Task: estimate the r2SCAN+rVV10 result for stannite copper zinc germanium sulfide.
Answer: compression modulus 87 GPa

Q: What does r2SCAN+U give for a (010) slab of barium molybdenum oxide (Ba4Mo3O10) [I4/mmm] (on: anion)?
A: The adsorption energy of atomic hydrogen on a surface anion is -0.49 eV.

Q: What does r2SCAN+rVV10 give for boron subarsenide (B6As)?
A: The elongation of the crystal's equilibrium form is 1.078, the Wulff shape flatness is 1, the surface area fraction of the dominant form on the equilibrium crystal shape is 47 %, the area-weighted mean surface energy from the Wulff construction is 2.57 J/m², the 5 nm particle formation energy is -0.020 eV atom⁻¹ and the degree of sphericity of the equilibrium crystal habit is 0.93.

Task: estimate the r²SCAN result for ZrTi6Sn4 intermetallic [R-3m].
Answer: volume per atom 19.5 Å3/atom